Simulation summary

- a-SiO2 (4.1 OH/nm²), reaction [C4H10O3P]* + Mo(cht)(CO)3 → [C4H10O3P]Mo(cht)(CO)2* + CO (Mo(cht)(CO)3 = tricarbonyl(cycloheptatriene)molybdenum) at a full inhibitor layer of butylphosphonic acid (bound by BuPO3H2 + OH* → PC4H10O3* + H2O; 3.4 per nm²), less one molecule per cell,, surface cell area 1.45 nm²: r2SCAN+rVV10 (remark: not checked against measurements; one patch of a glass that a learned potential made; the separated products may be too high; the slab has a lower form) ΔE_rxn (separated reactants → separated products) 0.52 eV
- HCN(a) → CH(a) + N(a) on the W(110) facet: RPBE//rev-vdW-DF2 (remark: not checked against measurements) reaction energy for separately adsorbed reactants and products -0.83 eV
- Si4O5N2 in the amorphous state, reaction Si-O + NH3 → Si-NH2 + H-O of one molecule with one Si-O bond, single site chosen for a low-energy transition state: bond length 1.65 Å, Si under attack with 2 O and 2 N neighbors, departing O with 2 Si neighbors and a bond angle of 91°: PBE0-D3(BJ) on r2SCAN+rVV10 geometries (remark: the same calculation in r2SCAN+rVV10 missed its lab check on reaction energies; a learned potential made the glass) overall reaction energy from the free gas molecule and guest-free glass to the product (negative if downhill) -0.52 eV
- clean (100) surface of TiN, reaction HCOOH → CHO2* + H* (by C-H scission, on the surface's metal atoms), surface cell area 1.16 nm²: r2SCAN+rVV10 (remark: not checked against measurements) reaction energy to the adsorbed products relative to the separated reactants (annealed surface) -0.68 eV
- reaction cyclo[CH2CH2CHCHCH]* → CpH* + H* on Sc/Si-terminated ScSi(010) (axes c < a < b): optB88-vdW//rev-vdW-DF2 (remark: not checked against measurements) reaction energy for separately adsorbed reactants and products 0.09 eV
- amorphous Ta2O5, reaction Ta-O + H2O → Ta-OH + H-O of one molecule with one Ta-O bond, at one 1.92 Å bond picked for a low product, with the attacked Ta bonded to 6 O, and the leaving O to 2 Ta at an angle of 143° to the bond: r2SCAN on r2SCAN+rVV10 geometries (remark: the same calculation in r2SCAN+rVV10 missed its lab check on reaction energies; a learned potential made the glass; other bonds change too; the search is unsure in glasses with a metal; the attacked bond doesn't fully break) overall reaction energy from the free gas molecule and guest-free glass to the product (negative if downhill) -1.09 eV
- a-Al2O3 (7.2 OH/nm²), reaction O-H* + PH2(tBu) → O-PH(tBu)* + H2 (PH2(tBu) = (tert-butyl)phosphine), surface cell area 1.11 nm²: HSE06-D3(BJ)//r2SCAN+rVV10 (remark: not checked against measurements; one patch of a glass that a learned potential made; the slab has a lower form) final-state energy with products adsorbed, relative to reactants at infinite separation -0.58 eV, ΔE_rxn (separated reactants → separated products) -0.50 eV, energy of desorption of the volatile product 0.08 eV
- the reaction Al(CH3CH(CH2)CH3)(CH3)* → Al(CH3)* + CH3CH(CH2)CH3* on Al-terminated γ-TiAl(110): RPBE//rev-vdW-DF2 (remark: this method puts whole depositions too far uphill) reaction energy for separately adsorbed reactants and products -0.21 eV
- CH3N(CH3)CH2C(CH2)O(a) → CH3N(CH2)CH2C(CH2)O(a) + H(a) on the Cu(111) facet: optB88-vdW//rev-vdW-DF2 (remark: not checked against measurements) reaction energy for separately adsorbed reactants and products 0.80 eV
- decomposition of adsorbed acetylacetonate to CH3C(O)CHC(CH2)O* and H* over Pt(111), acac: acetylacetonate: rev-vdW-DF2 (remark: not checked against measurements) reaction energy for separately adsorbed reactants and products -0.26 eV
- HfAl2O5 in the amorphous state, reaction Hf-O + H2O → Hf-OH + H-O of one molecule with one Hf-O bond, for one 2.07 Å bond chosen for a low-energy transition state, attacked Hf bonded to 7 O, leaving O bonded to 2 Al and 1 Hf at 103° and 104° to that bond: rev-vdW-DF2 on r2SCAN+rVV10 geometries (remark: the same calculation in r2SCAN+rVV10 missed its lab check on reaction energies; a learned potential made the glass; other bonds change too; the search is unsure in glasses with a metal; the attacked bond doesn't fully break; includes a lasting rearrangement of the glass) overall reaction energy from the free gas molecule and guest-free glass to the product (negative if downhill) -0.41 eV
- amorphous Si2N2O with 1.7 NH2, 3.4 OH and 3.4 NH per nm², reaction O-H* + Hf(NMe2)4 → O-Hf(NMe2)3* + HNMe2 (with further changes of bonds; Hf(NMe2)4 = tetrakis(dimethylamido)hafnium), 1.18 nm² cell: r2SCAN+rVV10 (remark: not checked against measurements; its edge-sharing tetrahedra may be unusually reactive; one patch of a glass that a learned potential made; other bonds change too; the slab has a lower form) final-state energy with products adsorbed, relative to reactants at infinite separation -2.31 eV, ΔE_rxn (separated reactants → separated products) -1.77 eV, energy of desorption of the volatile product 0.54 eV
- the reaction SiFCH3* → SiCH3* + F* on Si-terminated Mo3Si(110): rev-vdW-DF2 (remark: not checked against measurements) reaction energy for separately adsorbed reactants and products -0.06 eV
- CH3N(a) → CH2N(a) + H(a) on the Co(0001) facet: rev-vdW-DF2 (remark: not checked against measurements) reaction energy for separately adsorbed reactants and products 0.08 eV
- Si(100)-(2×1):H with one H per dimer atom, reaction Si-H* + Si3H8 → Si-SiH3* + SiH3(SiH3), surface cell area 1.18 nm²: r2SCAN+rVV10 (remark: not checked against measurements) final-state energy with products adsorbed, relative to reactants at infinite separation -0.43 eV, ΔE_rxn (separated reactants → separated products) -0.23 eV, energy of desorption of the volatile product 0.20 eV
- bare C54-TiSi2(001), reaction BuPO3H2 → C4H10O3P* + H* (by C-H scission; BuPO3H2 = butylphosphonic acid), 1.57 nm² cell: r2SCAN+rVV10 (remark: not checked against measurements; other bonds change too; the slab has a lower form) final-state energy with products adsorbed, relative to reactants at infinite separation -1.43 eV
- amorphous HfO2 with 6.7 OH per nm², reaction O-H* + Hf(NMe2)4 → O-Hf(NMe2)3* + HNMe2 (Hf(NMe2)4 = tetrakis(dimethylamido)hafnium) at a full inhibitor layer of hexanethiol (bound by HexSH + OH* → C6H13S* + H2O; 4.2 per nm²), 1.19 nm² cell: r2SCAN+rVV10 (remark: not checked against measurements; one patch of a glass that a learned potential made) final-state energy with products adsorbed, relative to reactants at infinite separation 1.65 eV, ΔE_rxn (separated reactants → separated products) 0.12 eV
- otherwise clean AlN(10-10), reaction NH2* → NH* + H* (decomposition of an adsorbed fragment; the group's H moves to a surface N atom that is three or more bonds from its site, and its N atom bonds to a surface Al atom that is two bonds from its site) at two bonded surface atoms (Al-NH2 and N-H), 1.23 nm² cell: RPBE//r2SCAN+rVV10 (remark: not checked against measurements; the initial surface has a lower form) reaction energy 0.45 eV
- Si0.5Ge0.5(100)-(2×1), with one F on each dimer atom, etch step (*Si)SiF3 → *SiF + SiF2(g) (SiF2 leaving; once the site has reacted with 2 F2), at the Si that starts bonded to F at 1.56, F at 1.58, F at 1.59 and Si at 2.34 Å, whose 1.59 Å bond breaks, whose 2.34 Å bond breaks, 1.22 nm² cell: RPBE//r2SCAN+rVV10 (remark: r2SCAN+rVV10 missed its lab check on desorption; may include the relief of strain in an etched pit; one random arrangement of the alloy) reaction energy to separated products 1.26 eV
- amorphous SiOCN with 11% H (modelled as Si40O40N18C10H14), reaction Si-C + HF → Si-F + H-C of one molecule with one Si-C bond, lowest found in a search over such bonds: r2SCAN+rVV10 (remark: this method missed its lab check on reaction energies; the glass is a bond-switching model) overall reaction energy from the free gas molecule and guest-free glass to the product (negative if downhill) -3.55 eV
- reaction Mo((CH3)3CN)2(N(CH3)2)2* → Mo(CH3C(CH2)(CH3)N)((CH3)3CN)(N(CH3)2)2* + H* on Mo(111): optB88-vdW//rev-vdW-DF2 (remark: this method puts whole depositions too far uphill) reaction energy for separately adsorbed reactants and products -0.27 eV
- dissociation step *Ru(CH3)F4 → *RuF4 + *CH3 on the (0001) facet of Ru: rev-vdW-DF2 (remark: this method puts whole depositions too far uphill) reaction energy for separately adsorbed reactants and products -0.42 eV
- CH3C(O)NCH2(a) → CH3C(O)NCH(a) + H(a) on the Ni(111) facet: RPBE//rev-vdW-DF2 (remark: not checked against measurements) reaction energy for separately adsorbed reactants and products 0.19 eV
- the reaction Ta(NH2)I2* → Ta(NH)I2* + H* on N-terminated ε-TaN(10-11): rev-vdW-DF2 (remark: this method puts whole depositions too far uphill) reaction energy for separately adsorbed reactants and products -1.44 eV